Computed values

Formula  Space group  System  Theory  Remark  Result
dimagnesium silicate  No. 227  Cd substituting for Si (Cd_Si), 12.5% Cd-doped  PBEsol  -  net magnetic moment of the simulation cell (spin only) 2 Bohr magnetons; maximum spin magnetic moment on a single atom 0.266 Bohr magnetons
AgFeS2  I-42d  neutral S-on-Ag antisite, 40-atom cell  r2SCAN  -  net magnetic moment of the simulation cell (spin only) 1 Bohr magnetons; maximum spin magnetic moment on a single atom 3.468 Bohr magnetons
trigonal LN  -  Te substituting for Nb (Te_Nb), 12.5% Te-doped  PBEsol  doubtful  net magnetic moment of the simulation cell (spin only) 0.407 Bohr magnetons; maximum spin magnetic moment on a single atom 0.060 Bohr magnetons
CaNiO8Sc4  No. 160  neutral Ni monovacancy (V_Ni), 56-atom simulation cell  EV93  -  net magnetic moment of the simulation cell (spin only) 3.998 Bohr magnetons; maximum spin magnetic moment on a single atom 1.577 Bohr magnetons
BrCoO2Sr  No. 63  Cl substituting for Br (Cl_Br), site fraction 1/6  r2SCAN  -  net magnetic moment of the simulation cell (spin only) 12 Bohr magnetons
wurtzite-stannite copper zinc tin sulfide  -  Nb substituting for Sn (Nb_Sn), site fraction 1/4  LDA  -  net magnetic moment of the simulation cell (spin only) 0.926 Bohr magnetons; maximum spin magnetic moment on a single atom 0.640 Bohr magnetons
K2PdF3Cl  Amm2  Ag substituting for Pd, 1 in 4  PBEsol  -  net magnetic moment of the simulation cell (spin only) 1 Bohr magnetons; maximum spin magnetic moment on a single atom 0.458 Bohr magnetons
beta-trisilicon tetranitride  No. 176  Mn substituting for Si (Mn_Si), site fraction 1/18  BEEF-vdW  -  net magnetic moment of the simulation cell (spin only) 2.999 Bohr magnetons; maximum spin magnetic moment on a single atom 2.494 Bohr magnetons
ordered Mg0.5Cd0.5Se  No. 156  As substituting for Se (As_Se) (site 5 of 6), site fraction 1/24  r2SCAN  doubtful: the moment doesn't fit the electron count, so bands are partly filled on this k-mesh  net magnetic moment of the simulation cell (spin only) 0.850 Bohr magnetons; maximum spin magnetic moment on a single atom 0.381 Bohr magnetons
geikielite (magnesium metatitanate)  No. 148  Mo substituting for Ti (Mo_Ti), site fraction 1/8  r2SCAN  -  net magnetic moment of the simulation cell (spin only) 2 Bohr magnetons
kyanite (Al2O5Si)  -  Cu substituting for Si (Cu_Si) (site 2 of 2), site fraction 1/8  r2SCAN  doubtful: the cell isn't fully relaxed  net magnetic moment of the simulation cell (spin only) 3 Bohr magnetons; maximum spin magnetic moment on a single atom 1.093 Bohr magnetons
As2Rb2V  No. 72  Nb substituting for vanadium (Nb_V), site fraction 1/6  r²SCAN+rVV10  -  net magnetic moment of the simulation cell (spin only) 6 Bohr magnetons; maximum spin magnetic moment on a single atom 1.567 Bohr magnetons
HfTiO4  Pnc2  Sc substituting for Ti, 1 in 4  PBEsol  -  net magnetic moment of the simulation cell (spin only) 0.951 Bohr magnetons; maximum spin magnetic moment on a single atom 0.112 Bohr magnetons
orthorhombic iron disilicide  -  Ir substituting for Fe (Ir_Fe) (site 1 of 2), site fraction 1/8  optPBE-vdW  -  net magnetic moment of the simulation cell (spin only) 1 Bohr magnetons; maximum spin magnetic moment on a single atom 0.181 Bohr magnetons
CdMg2O5Zn2  No. 119  Au substituting for Mg (Au_Mg), site fraction 1/10  r2SCAN  -  net magnetic moment of the simulation cell (spin only) 1 Bohr magnetons; maximum spin magnetic moment on a single atom 0.211 Bohr magnetons
CrMo2W  No. 216  Cu substituting for Cr (Cu_Cr), site fraction 1/8  PBEsol  doubtful  net magnetic moment of the simulation cell (spin only) 0.001 Bohr magnetons; maximum spin magnetic moment on a single atom 0.001 Bohr magnetons
Bi3SbSc2Te9  No. 8  Zr substituting for Bi (Zr_Bi) (site 1 of 3), 11.1% Zr-doped  rVV10  -  net magnetic moment of the simulation cell (spin only) 1 Bohr magnetons; maximum spin magnetic moment on a single atom 0.464 Bohr magnetons
Al2As3In4P3  No. 156  Pb substituting for Al (Pb_Al) (site 1 of 2), site fraction 1/8  HSE06  doubtful  net magnetic moment of the simulation cell (spin only) 0.000 Bohr magnetons; maximum spin magnetic moment on a single atom 0.000 Bohr magnetons
ordered Mg0.5Zn0.5O  No. 113  neutral Mg monovacancy (V_Mg) (site 2 of 2), 32-atom simulation cell  LDA  -  net magnetic moment of the simulation cell (spin only) 2 Bohr magnetons; maximum spin magnetic moment on a single atom 0.469 Bohr magnetons
silver chromium thiophosphate  No. 13  Hg substituting for Ag (Hg_Ag), site fraction 1/4  rVV10  not the ground state  net magnetic moment of the simulation cell (spin only) 11 Bohr magnetons; maximum spin magnetic moment on a single atom 2.623 Bohr magnetons
Eu2O3  C2/m  Zr substituting for Eu (site 3 of 3), 1 in 12  HSE06  -  net magnetic moment of the simulation cell (spin only) 67 Bohr magnetons; maximum spin magnetic moment on a single atom 6.057 Bohr magnetons
Co5Sb5Ta4  No. 82  neutral Ta monovacancy (V_Ta), 28-atom simulation cell  MS1  -  net magnetic moment of the simulation cell (spin only) 2.999 Bohr magnetons; maximum spin magnetic moment on a single atom 1.029 Bohr magnetons
AlGaMgO4  No. 12  neutral Al monovacancy (V_Al), 42-atom simulation cell  PBEsol  -  net magnetic moment of the simulation cell (spin only) 3 Bohr magnetons; maximum spin magnetic moment on a single atom 0.490 Bohr magnetons
bridgmanite (magnesium metasilicate)  No. 62  Pt substituting for Mg (Pt_Mg), site fraction 1/8  r²SCAN+D3(BJ)  -  net magnetic moment of the simulation cell (spin only) 2 Bohr magnetons; maximum spin magnetic moment on a single atom 1.244 Bohr magnetons